Computed values

| Formula | System | Theory | Remark | Bader charge on Ti in the ground state [e] | Ti Bader charge (core-hole state, incl. hole charge) [e] |
|---|---|---|---|---|---|
| clean TiN(100) | surface Ti atom (bonded to 5 N, and to C of the adsorbate; level with the adsorbate-free surface's top heavy atom) beside intact adsorbed acetylacetone (enol), coverage = 0.86/nm2 | r2SCAN on r2SCAN+rVV10 geometries | - | 1.88 | 1.50 |
| bare (001) surface of C54-TiSi2 | surface Ti atom (bonded to 8 Si, and to 2 F and W of the adsorbate; 0.2 Å above the adsorbate-free surface's top heavy atom) beside intact adsorbed WF6, coverage = 0.64/nm2 | r2SCAN on r2SCAN+rVV10 geometries | the thin slab distorts; the surface is metastable, as it has a lower form; at best metastable, as a reacted form is lower | 1.51 | 1.12 |